Computed values

crystal & space group & theory & result \\
\hline
ScMn4C3 & P4/mmm, tetragonal & r²SCAN & ρ 6.05 g/cm3; ΔE vs. competing phases 252 meV/atom; cohesive energy of the solid 4.96 eV/atom; Fermi-level density of states 0.39 per eV per atom \\
SrYSnSb3 & P-3m1, trigonal & r²SCAN & ρ 5.65 g/cm3; ΔE vs. competing phases 30 meV/atom; cohesive energy of the solid 3.65 eV/atom; Fermi-level density of states 0.21 per eV per atom \\
Mn4Ni3Cu8Al & P4/mmm, tetragonal & r²SCAN & ρ 8.03 g/cm3; ΔE vs. competing phases 73 meV/atom; cohesive energy of the solid 3.96 eV/atom; Fermi-level density of states 0.45 per eV per atom \\
SrHf2CoP4 & R3m & r²SCAN & ρ 6.77 g/cm3; ΔE vs. competing phases 89 meV/atom; cohesive energy of the solid 5.20 eV/atom; Fermi-level density of states 0.32 per eV per atom \\
SrSb2Te4 & P21/m, monoclinic & r²SCAN & ρ 5.30 g/cm3; ΔE vs. competing phases 29 meV/atom; cohesive energy of the solid 2.93 eV/atom \\
Ti2MoAs5 & Cm, monoclinic & r2SCAN+rVV10 & ρ 6.77 g/cm3; ΔE vs. competing phases 44 meV/atom; cohesive energy of the solid 4.52 eV/atom; Fermi-level density of states 0.22 per eV per atom \\
Ti9PbSi2C6 & R3m & r²SCAN & ρ 5.62 g/cm3; cohesive energy of the solid 6.43 eV/atom; Fermi-level density of states 0.332 per eV per atom \\
Hf6GaSb & Pm-3, cubic & r²SCAN & ρ 12.62 g/cm3; cohesive energy of the solid 5.69 eV/atom; Fermi-level density of states 1.016 per eV per atom \\